Q: What does PET-MAD-S 1.6 (machine-learned potential) give for Zr$_2$GeSn (#156)?
A: The E$_{form}$ is 0.01 eV atom⁻¹.

Task: estimate the PET-OMAD-S (machine-learned potential) result for TaPtTe4 (P2/m) (remark: doubtful: it includes the strain energy of another functional's geometry).
Answer: E$_{form}$ -0.21 eV atom⁻¹

Q: What does DFT-LDA give for MnPt$_2$Ni$_9$ (#164) (remark: doubtful: it includes the strain energy of another functional's geometry)?
A: The E$_{form}$ is -0.02 eV atom⁻¹.

Q: What does GGA-PBEsol give for WMo$_3$N$_4$ (#187)?
A: The E$_{form}$ is -0.57 eV atom⁻¹.

Q: What does DFT-LDA give for TaW$_2$MoSe$_8$ (#25) (remark: doubtful: it includes the strain energy of another functional's geometry)?
A: The E$_{form}$ is -0.68 eV atom⁻¹.

Task: estimate the PBE+D3 result for SnSiC$_2$ (#160).
Answer: E$_{form}$ 0.68 eV atom⁻¹

Task: estimate the r2SCAN meta-GGA result for a free-standing 2D crystal of CdF$_2$.
Answer: E$_{form}$ -2.34 eV atom⁻¹

Q: What does PET-OMat-S (machine-learned potential) give for Cu$_2$SnPd (#187)?
A: The E$_{form}$ is 0.04 eV atom⁻¹.

Q: What does GGA-PBEsol give for HfMoN (#156)?
A: The E$_{form}$ is -0.94 eV atom⁻¹.

Q: What does PET-OMat-S (machine-learned potential) give for Al5N3P2 (R-3m)?
A: The E$_{form}$ is -0.60 eV atom⁻¹.

Task: estimate the MS2 result for NaIn (#166) (remark: doubtful: it includes the strain energy of another functional's geometry).
Answer: E$_{form}$ -0.03 eV atom⁻¹

Task: estimate the GGA-PBEsol result for Pb$_4$SSe$_2$Te (#8).
Answer: E$_{form}$ -0.49 eV atom⁻¹

Q: What does PET-MAD-S 1.6 (machine-learned potential) give for In$_2$NP (#160)?
A: The E$_{form}$ is -0.07 eV atom⁻¹.

Q: What does PBE+D3(BJ) give for AuInSSe (#25)?
A: The E$_{form}$ is -0.12 eV atom⁻¹.

Q: What does PW91 give for ZrHf$_3$O$_8$ (#8) (remark: doubtful: it includes the strain energy of another functional's geometry)?
A: The E$_{form}$ is -3.58 eV atom⁻¹.

Task: estimate the GGA-PBE result for Li2ZnTaO4 (P-6m2).
Answer: E$_{form}$ -2.05 eV atom⁻¹

Q: What does PBE+D3(BJ) give for a sheet of GeAsSe?
A: The E$_{form}$ is -0.04 eV atom⁻¹.

Task: estimate the PBE+D3(BJ) result for Sn$_3$As$_4$ (#227) (remark: doubtful: it includes the strain energy of another functional's geometry).
Answer: E$_{form}$ 0.14 eV atom⁻¹

Q: What does GGA-PBE give for Ru$_4$GeSi (#187) (remark: doubtful)?
A: The E$_{form}$ is -0.01 eV atom⁻¹.

Task: estimate the MS2 result for ZrSi$_3$C$_4$ (#25) (remark: doubtful: it includes the strain energy of another functional's geometry).
Answer: E$_{form}$ 0.63 eV atom⁻¹

Task: estimate the GGA-PBEsol result for Nb$_4$V$_2$C$_3$N$_3$ (#156).
Answer: E$_{form}$ -0.85 eV atom⁻¹

Q: What does GGA-PBE give for InVO4 (Cmmm)?
A: The E$_{form}$ is -1.82 eV atom⁻¹.

Q: What does PBE+U give for MnSb$_2$O$_4$ (#135)?
A: The E$_{form}$ is -1.85 eV atom⁻¹.

Q: What does DFT-LDA give for Hf$_2$Zr$_2$N$_3$ (#160) (remark: doubtful: it includes the strain energy of another functional's geometry)?
A: The E$_{form}$ is -1.87 eV atom⁻¹.